First-principles data

RPBE run on trimolybdenum silicide (Pm3̄n, no. 223), V_Mo-V_Si divacancy (remark: the same calculation in r2SCAN missed its lab check on diffusion in compounds) finished: effective energy of formation of the defect at 300 °C, stoichiometric crystal = 4.78 eV
r²SCAN+rVV10//rev-vdW-DF2 run on SiH₃SiHSiH₃ on (110)-oriented tetragonal MoSi₂ with a mixed Mo/Si terminating layer (remark: the same calculation in rev-vdW-DF2 missed its lab check; an adsorbate has partly split; some starts fell apart, so it may be short-lived) finished: E_f (vs. SiH₄(g), H₂(g)) = -3.10 eV
ωB97X-D3(BJ) run on product adduct in the gas-phase ligand-exchange reaction of RhCl₃ with BH₃ to give RhHCl₂ and BH₂Cl, 2S+1 = 1 finished: boron–chlorine distance for the bond that the reaction forms = 1.70 angstrom, Mayer bond order of the B–Cl bond formed in the reaction = 1.40
PBEsol run on Mn substituting for Cu at the (211) twin boundary in θ-CuAl2, 1.36 at/nm² of solute (remark: may include another fault beside the boundary; the functionals differ on the solute's moment) finished: magnetic moment of the Mn impurity = 1.56 Bohr magnetons
r²SCAN+rVV10 run on Mg3/H-Si(111), with one H on every top Si atom, most favorable adsorption geometry found, cluster unreacted with the surface (remark: this method missed its lab check) finished: binding energy per atom relative to isolated adatoms (positive = bound) = 0.28 eV, detachment energy of one atom to an isolated adatom = 0.64 eV, formation energy per atom with respect to bulk metal = 1.43 eV, per-atom atomization energy of the supported cluster, to free atoms and the bare surface = 0.39 eV
PBEsol run on bare α-quartz SiO2(0001), closed by siloxane bridges, band of the antisymmetric Si-O stretch of O bonded to Hf and two Si (the lower in wavenumber of 2 such; one mode per cell) at the reacting site after the step HfCl4 → HfCl3* + Cl*, 1.4 nm² per periodic cell (remark: the product may have lower forms) finished: average interatomic distance in the bonds that stretch = 1.638 angstrom
HSE06 on r²SCAN geometries run on a-In–Ga–Zn–O with cation ratio In:Ga:Zn = 1:3:2, In atom (bonded to 5 O and 1 H; to 5 O without the defect; 1.91 Å from the defect) at interstitial H (charge -1; as H on metal; nearest metals Zn at 1.8 Å, In at 1.9 Å, Ga at 2.7 Å, In at 3.2 Å and Ga at 3.2 Å) (remark: such values missed their lab check, which had only other elements; a learned potential made the glass; usually not the lowest form at this charge) finished: C_Q(¹¹⁵In) = 312 MHz
LAK on r²SCAN geometries run on amorphous InGaZnO4 of low density (5.53 g/cm³), H atom (of a hydroxyl; nearest O at 1.000 and 1.62 Å; its O has Ga at 1.94 Å (which has 4 O), Zn at 1.98 Å (4 O)) at interstitial H (charge -1; as a hydroxyl; nearest metals Ga at 2.3 Å, Zn at 2.4 Å, Zn at 2.7 Å, Ga at 2.8 Å and In at 2.9 Å) (remark: such values missed their lab check, which had only other elements; a learned potential made the glass; metals trap two of the electrons, and in HSE06 such forms are almost never as stable as charge +1) finished: ²H NMR quadrupolar coupling parameter C_Q = 0.187 MHz, quadrupole asymmetry parameter η = 0.18
LDA on r²SCAN+rVV10 geometries run on polar o-phase (Pca21) HfO₂ (111) film with 5 layers of metal ions and vacuum on both sides, polar axis along c, 6 H₂O adsorbed on each surface per 45 Å² cell (remark: not checked against measurements) finished: E_rel of the parent crystal (reference: bulk monoclinic P21/c) = 48.6 meV per cation
rev-vdW-DF2 run on SiH₂ adsorbed on the bare (0001) facet of Ru, 0.99 intact molecules per nm² (remark: partly dissociated, with a bond stretched by over 18%; at best metastable, as a reacted form is lower in r2SCAN+rVV10) finished: shortest bond length between an Si atom of the adsorbate and an Ru atom of the surface = 2.38 angstrom
PBEsol ΔSCF on r²SCAN+rVV10 geometries run on bare Ir(111), O atom (bonded to H and C) of intact adsorbed acetic acid, coverage 0.98 per nm² finished: O 1s XPS peak position on a Fermi-referenced binding-energy scale calibrated with one measured line = 533.03 eV
PBEsol ΔSCF on r²SCAN+rVV10 geometries run on pristine RuAl(110), Al atom (in CH3AlCl; bonded to C and Cl, and to 2 Ru of the surface) of reacted AlMeCl2 (split into CH3AlCl (on Ru) and Cl (on Al and Ru)), coverage = 1.00/nm2 (remark: its lab check passed, but had no case like this; other products may be lower) finished: Al 2p3/2 relative binding energy (substrate line set to zero) = 1.19 eV
r2SCAN run on B/Lu co-substituted AlN in the layered hexagonal phase, kept flat, with cation-site fractions of 8.33% and 8.33%, respectively, fully relaxed, single Al₄₀B₄Lu₄N₄₈ SQS (remark: not checked against measurements) finished: lattice parameter a = 3.291 angstrom, lattice constant c = 4.290 angstrom
HSE06 ΔSCF on r²SCAN+rVV10 geometries run on β-Si₃N₄(0001) slab terminated by 6.0 NH₂ and 6.0 NH per square nanometer of surface, C atom (in C13H17HfO; bonded to 3 C and Hf; one of 2 alike) of the adsorbed product of the step N-H* + Hf(MeCp)2Me(OMe) → N-Hf(MeCp)2(OMe)* + CH4, coverage = 0.67/nm2 (remark: its lab check passed, but had no case like this; the product may have lower forms) finished: EB(C 1s) (adsorbate-free surface E_vac = 0, calibrated to one experimental line) = 289.17 eV
scalar-relativistic r²SCAN run on isolated neutral I–Ir atom pair, most stable electronic state found, E = 0 for the dissociated atoms (remark: not checked against measurements) finished: interaction potential at an internuclear distance of 0.9 Å = 513.6 eV, interaction potential at an internuclear distance of 1 Å = 325.2 eV, interaction potential at an internuclear distance of 1.1 Å = 208.5 eV
PBE0-D3(BJ) run on gaseous [Zn(Me-amd)2]2, Me-amd: N,N'-dimethylacetamidinato finished: minimum Zn-N distance from the central atom to a ligand = 1.969 angstrom, d_max(Zn-N), center to ligand = 2.079 angstrom, intrinsic atomic orbital charge on the central Zn = 1.42 e, q(Zn) of the central atom from Bader analysis = 1.20 e, interatomic distance between the two central atoms = 2.903 angstrom